DFT results

| formula | system | method | remark | normalised mid-film polar displacement δ/δ_bulk along the bulk displacement direction [%] | absolute in-plane polar displacement of the cations with respect to the anions at mid-film [Å] | polar shift of the cation sublattice against the anion sublattice at the slab center, toward the positive face [Å] |
|---|---|---|---|---|---|---|
| substrate-free Hf0.5Zr0.5O2 film with a thickness of 2 cation layers, cut parallel to the (100) plane of the polar Pca21 crystal | c-axis polarization, plane-by-plane Hf/Zr alternation, top and bottom each with 2 × (2 F in place of one O) per 26 Å² cell | r2SCAN+rVV10 | not checked against measurements | 103 | 0.296 | 0.005 |
| substrate-free ZrO2 film with a thickness of 12 cation layers, cut parallel to the (001) plane of the polar Pca21 crystal | c as polar axis, positive polar surface functionalized with OH⁻ and negative one with H⁺, areal density 1 per 27 Å² each | r2SCAN+rVV10 | not checked against measurements | 109 | 0.002 | 0.314 |